Computed values

ClCsI2Pb (space group Pmmm), at 2 GPa | PET-OMAD-S (machine-learned potential) | cell volume per atom: 38.1 A^3/atom
orthorhombic LaInO3 (space group Pnma), -1% biaxial strain in the (001) plane | PBE0@PBE | calculated smallest direct gap: 4.843 eV